Calculated properties

Crystal; Symmetry; Theory; Remark; Mean carrier speed at the Fermi energy [10⁵ m/s]
B2 PdCu; Pm-3m, no. 221; LDA; -; 3.636
GaSe; P6_3/mmc, no. 194; MS2; doubtful; 6.876
hcp Co; P63/mmc; r2SCAN; doubtful; 3.685
NiCu3; Pmmm, no. 47; PBEsol; -; 5.056
hcp Y; -; LDA; doubtful; 2.627
TaSi; P6_3/mmc, no. 194; PBE; doubtful; 3.956
TiS2; P-3m1, no. 164; LDA; -; 3.561
PtAu; P-6m2, no. 187; PBE; -; 7.484
PtTe2; P-3m1; LDA; doubtful; 5.391
TiAg; P4/nmm, no. 129; LDA; doubtful; 3.746
O1-CoO2; P-3m1, no. 164; LDA (VWN); -; 1.525
B2 CoAl; -; r2SCAN; doubtful; 2.960